Computed values

bare (111) face of copper, reaction Hf(NMe2)4 → C8H23HfN4* + H* (by C-H scission; Hf(NMe2)4 = tetrakis(dimethylamido)hafnium) at a full inhibitor layer of benzotriazole (bound by benzotriazole → C6H4N3* + ½ H2; 4.7 per nm²), slab cell with a surface area of 1.48 nm²; rev-vdW-DF2//r²SCAN+rVV10 (remark: not checked against measurements; a surface atom is drawn up, over an unknown barrier; from a constrained structure, not a true saddle); apparent barrier (transition state vs. separated reactants): 3.10 eV; barrier height measured from the adsorbed state: 3.69 eV